Calculated properties

We ran r2SCAN with HSE06 band edges on Mg_Zr in HfZrO4 (space group P21) (an ordered alloy, in the growth that favours it most, with chemical potentials relative to the elements of -4.85 eV for Mg and -9.04 eV for Zr) (remark: not checked against measurements) and found that its defect formation energy at the valence band maximum (q = 0) is 3.08 eV, its defect formation energy at the valence band maximum (q = -1) is 4.45 eV, its defect formation energy at the valence band maximum (q = -2) is 5.58 eV and its formation energy with the Fermi level at midgap is -0.13 eV.
When the reaction GeH3Cl(g) → GeH3* + Cl* (dissociative adsorption) at two bonded surface atoms (bare Si and bare Si) on H-covered Si(110) surface, apart from the reacting sites (1.25 nm² cell) is calculated with HSE06-D3(BJ)//r2SCAN+rVV10 with a CCSD(T) cluster correction (remark: r2SCAN+rVV10 missed its lab check on barriers), the energy barrier measured from the adsorbed state is 0.16 eV, the TS energy vs. separated reactants is -0.38 eV, the reverse barrier height Eb,rev is 2.49 eV and the energetic span of the reaction path (largest rise from any state to a later one) is 0.16 eV.
When the gas-phase dissociation IrCp(CO)(PMe3) → IrCp(CO) + PMe3 is calculated with ωB97M-V//ωB97X-D3(BJ) (remark: not checked against measurements; a ground state's spin is unsure), the dissociation energy at 0 K is 3.09 eV.
When gaseous AlMe(hfac)⁻ (singlet, anion of: (hexafluoroacetylacetonato)(methyl)aluminium) is calculated with ωB97M-V//ωB97X-D3(BJ) (remark: a ground state's spin is unsure), the E(triplet) − E(singlet) is 0.35 eV.
We ran ωB97M-V//ωB97X-D3(BJ) on the gas-phase dissociative electron attachment e⁻ + YCl3(NCMe) → YCl2(NCMe)⁻ (rearranged) + Cl (NCMe: acetonitrile) (remark: not checked against measurements) and found that its thermochemical threshold at 0 K is 1.67 eV.
When antiparallel bilayer PtSe2 sliding from AbC AcB to AbC BaC stacking (at +2% biaxial strain, sites lettered from the bottom, anions in capitals) is calculated with HSE06-D3(BJ) on r2SCAN+rVV10 geometries (remark: not checked against measurements), the change in electrostatic potential difference across the slab (vacuum above minus vacuum below) is -179.7 mV and the switchable vertical polarization in 2D (half the absolute difference in areal dipole density between the two states) is 0.796 pC/m.
We ran RPBE on isolated Ru(ads) on biaxially strained W(110) (ε = −3%, compressive) (remark: the same calculation in r2SCAN+rVV10 missed its lab check on metal adatoms) and found that its adsorption energy relative to the free atom (negative = bound) is -6.128 eV.
When F_O–N_O in anatase (TiO2) (charge 0) is calculated with r2SCAN (remark: such values missed their lab check), the average change in oxygen 1s binding energy from its perfect-crystal value for 2 atoms 3.7 Å from the defect center (initial-state approximation) is 0.01 eV, the average change in oxygen 1s binding energy from its perfect-crystal value for 2 atoms 3.9 Å from the defect center (initial-state approximation) is -0.02 eV, the O 1s initial-state CLS (binding-energy scale, perfect-crystal reference) of one atom at a distance of 4.8 Å from the defect centre is 0.24 eV and the O 1s initial-state CLS (binding-energy scale, perfect-crystal reference) of one atom at a distance of 4.9 Å from the defect centre is -0.11 eV.
We ran CCSD(T)//ωB97X-D3(BJ) on the gas-phase dissociative electron attachment e⁻ + Si(SiMe3)F2 → SiF2 + SiMe3⁻ (remark: not checked against measurements) and found that its thermochemical threshold at 0 K is 0.43 eV.
When the etch step (*Si)Si(OH)3 + H2O(g) + H2O(g) → *SiH + H2O(g) + Si(OH)4(g) (H2O breaking the last Si-Si back bond, with a second H2O as the proton's relay; once the site has reacted with 2 H2O) on Si0.5Ge0.5(100)(2×1) with two H per dimer (one on each atom) (at the Si that starts bonded to O at 1.63, O at 1.64, O at 1.65 and Si at 2.36 Å, whose 2.36 Å bond breaks, 1.22 nm² cell) is calculated with HSE06-D3(BJ)//r2SCAN+rVV10 with a ωB97M-V cluster correction (remark: not checked against measurements; one random arrangement of the alloy), the E(slab with both reactants co-adsorbed) − E(slab) − ΣE(isolated molecules) is -0.91 eV.
When the aqueous cleavage of the Si-N bond of SiH2(NH2)-NHSiH3 (a cluster model of hydrogen-rich nitride or polysilazane) by HF with H3O⁺ (3 further explicit waters, etchant at 1 mol/L, its parts already together, associative path) is calculated with LC-ωPBE-D3(BJ)/SMD//B3LYP-D4 (remark: this method missed its lab check; no saddle was found, so a constrained structure stands in for it), the ΔG of TS1 for Si-O bond formation at 25 °C with respect to the separate reactants is -11.7 kJ mol⁻¹ and the Gibbs energy change from the separated reactants to the fifth transition state (Si–N bond rupture) at 25 °C is -66.6 kJ mol⁻¹.
We ran rev-vdW-DF2 on surface-bound SiF on the mixed Ni/Si-terminated (111) plane of NiSi (1.16 nm² cell) (remark: lies above a mixture of thinner and denser layers in rev-vdW-DF2) and found that its work function at a coverage of 5.2 per nm² is 5.79 eV and its average QTAIM (Bader) charge per adsorbate at 5.2 nm⁻² is 0.05 e.
We ran PBEsol on the band of the O-H stretch of hydrogen-bonded OH bonded to Si (one mode per cell) at the reacting site after the step O-HfCl3* + NH3 → O-HfCl2(NH2)* + HCl (earlier: HfCl4 binds at O-H and loses Cl as HCl) on α-cristobalite SiO2(101) surface with 4.9 single silanol groups per nm² (1.6 nm² cell) (remark: not checked against measurements; the product may have lower forms; rough, from few k-points) and found that its infrared intensity per cell, sum of the two in-plane polarizations is 2400 km/mol.
When the Si–N scission reaction between F⁻ and a water-solvated silicon nitride cluster (SiF3-NH2) (3 further explicit waters, etchant at 1 mol/L, associative path) is calculated with PBE0-D3(BJ)/SMD//B3LYP-D4 (remark: this method missed its lab check; no saddle was found, so a constrained structure stands in for it; in ωB97M-V/SMD it lies below a neighboring minimum, so is no barrier from that side), the ΔG of TS1 for Si-F bond formation at 25 °C with respect to the separate reactants is 29.8 kJ mol⁻¹.
We ran ωB97M-V//ωB97X-D3(BJ) on the gas-phase dissociation Sc(NCO)3⁻ → Sc(NCO)2 + NCO⁻ (remark: not checked against measurements) and found that its ΔE_diss(0 K) is 3.66 eV.
When the reaction Ga (second layer) + Si (top layer) → Ga (top layer) + Si (second layer) (direct exchange between the top two layers; the two bonded atoms swap places directly, with no adatom or vacancy to help) on biaxially strained (+1.5%) clean Si(001)-(2×1) (2.44 nm² cell) is calculated with r2SCAN+rVV10 (remark: a bare dimer is flat rather than buckled in some state; on this stretched face a flat dimer may be lower), the ZPE correction to the barrier is -0.04 eV and the ZPE contribution to the reaction energy ΔE is 0.01 eV.
We ran B2GP-PLYP-D3(BJ)//ωB97X-D3(BJ) on the dissociation of ZrOF into ZrF and O in the gas phase (remark: not checked against measurements; a ground state's spin is unsure; spin-contaminated) and found that its dissociation energy at 0 K is 7.84 eV.
We ran HSE06 on r2SCAN geometries on an O atom (bonded to 1 In, 1 Ga and 2 Zn at 1.83 to 2.27 Å) in amorphous phase of In-Ga-Zn-O with 3:1:2 cation stoichiometry (defect-free, quenched sample 7) (remark: such values missed their lab check; a learned potential made the glass) and found that its ¹⁷O NMR quadrupolar coupling parameter C_Q is -2.69 MHz.
We ran rev-vdW-DF2 on Al atom adsorbed on the Cu(111) surface (remark: this method missed its lab check) and found that its ΔE_form vs. Al(s) is 0.22 eV.
When interstitial Zn in low-density vitreous SiO2 (charge +1, Fermi level at mid-gap, mean over cells' lowest sites) is calculated with r2SCAN (remark: not checked against measurements; the glass is a bond-switching model), the solution energy with respect to elemental bulk Zn is 2.32 eV and the solution energy (atomic Zn reference) is 0.84 eV.
When one H atom captured in an O vacancy in a-InGaZnO_x (In:Ga:Zn = 5:1:3) (charge +1, with H bonded to Ga at 1.70 Å, In at 2.39 Å, and 2.66 Å from the nearest O) is calculated with r2SCAN (remark: a learned potential made the glass; this method's wavenumbers just missed their lab check), the frequency of the highest harmonic H mode is 1377 cm⁻¹ and the H Bader charge is -0.50 e.
We ran CCSD(T)//ωB97X-D3(BJ) on the dissociation of AlCl3(C2H4) into AlCl2(C2H4) and Cl in the gas phase (remark: not checked against measurements) and found that its dissociation energy at 0 K is 4.48 eV.
When a Ga atom (bonded to 4 O at 1.81 to 1.88 Å) in amorphous In-Ga mixed oxide with a molar In-to-Ga ratio of 1:1 (defect-free, quenched sample 3) is calculated with r2SCAN with semicore states (remark: such values missed their lab check; a learned potential made the glass), the C_Q (e²qQ/h) of ⁷¹Ga is 10.7 MHz.
We ran r2SCAN+rVV10 on initially bare NiAl(110), after adsorbing 17.3 H per nm² (0.92 nm² cell) (remark: from a provisional projection) and found that its ICOHP_avg,before of retained Al–Ni back bonds for surface Al that ends up bonded to 2 added H is -1.42 eV and its avg. ICOHP (Al–Ni back bonds, intact), after modification, surface Al bound to 2 added H is -1.29 eV.
We ran r2SCAN with semicore states on an O atom (bonded to 2 In and 2 Zn at 1.98 to 2.21 Å) in amorphous In-Zn mixed oxide with a molar In-to-Zn ratio of 1:3 (defect-free, quenched sample 2) (remark: such values missed their lab check; a learned potential made the glass) and found that its ¹⁷O NMR quadrupolar coupling parameter C_Q is 1.43 MHz.
We ran r2SCAN on r2SCAN+rVV10 geometries on Sc in place of Ti at the 180° domain wall on (100) in tetragonal PbTiO3 (with a and b clamped to SrTiO3, charge -1, defect at (0.5, 0.5, 0.5) of the non-polar parent's cell, one defect per 65 Å² of wall, wall moving held flat) (remark: not checked against measurements; uncorrected for its images' field, which can attract the wall) and found that its domain-wall step barrier through the defect, easier direction is 0.200 eV, its energy barrier for the DW to step through the point defect, hard direction of motion is 0.201 eV, its highest overall energy barrier for domain-wall motion past the defect in the easier direction is 0.440 eV and its Ea for domain-wall motion past the defect (overall, hard direction) is 0.440 eV.
We ran ωB97M-V/SMD//B3LYP-D4 with 12 explicit outer waters on [Co(C2H4NO2)(H2O)4]²⁺ in aqueous solution (octahedral, singlet, ligand bound by 1 amine N and 1 carboxyl O; ligand, in any protonation state: glycinate) and found that its total IAO charge on the outer water molecules is 0.66 e.
We ran scalar-relativistic PBE0 on the Al–Pt pair (neutral atoms, isolated) (lowest electronic state found, relative to the separate atoms) (remark: not checked against measurements) and found that its two-body interaction energy at 0.6 Å separation is 812.8 eV, its two-body interaction energy at 0.7 Å separation is 479.5 eV and its two-body interaction energy at 0.8 Å separation is 294.4 eV.
We ran scalar-relativistic CCSD(T) on the Al–Tl pair (neutral atoms, isolated) (lowest electronic state found, relative to the separate atoms) (remark: not checked against measurements) and found that its two-body interaction energy at 0.6 Å separation is 872.9 eV, its two-body interaction energy at 0.7 Å separation is 525.5 eV, its two-body interaction energy at 0.8 Å separation is 332.5 eV and its two-body interaction energy at 0.9 Å separation is 212.3 eV.
When the gas-phase dissociative ionization e⁻ + NbCl5 → NbCl4 + Cl⁺ + 2 e⁻ is calculated with B2GP-PLYP-D3(BJ)//ωB97X-D3(BJ) (remark: not checked against measurements), the thermochemical threshold at 0 K is 15.89 eV.
When wurtzite-structure BeO with 8.33% of its cation sites occupied by Zn (stress-free, one quasi-random Be44Zn4O48 cell) is calculated with r2SCAN+rVV10, the mean Z* of Be normal to the c axis is 1.83 e, the Z*33(Be), mean, with axis 3 along c is 1.88 e, the mean Z* of Zn normal to the c axis is 1.87 e, the Z*33(Zn), mean, with axis 3 along c is 1.98 e, the mean Z* of O normal to the c axis is -1.83 e and the Z*33(O), mean, with axis 3 along c is -1.89 e.
When an O atom (bonded to 2 In and 1 Zn; 2.96 Å from the defect) at an O vacancy holding one H (charge -1; as H on metal; the missing O was bonded to 3 In and 1 Ga; nearest metals Ga at 1.6 Å, In at 2.2 Å, In at 2.4 Å, In at 2.5 Å and Ga at 3.4 Å) in amorphous In-Ga-Zn oxide (In:Ga:Zn = 2:1:2) is calculated with LAK on r2SCAN geometries (remark: such values missed their lab check; a learned potential made the glass; it may ionize in a larger cell; metals trap two of the electrons, and in HSE06 such forms are almost never as stable as charge +1; includes a lasting rearrangement of the glass), the ¹⁷O NMR quadrupolar coupling parameter C_Q is 5.31 MHz.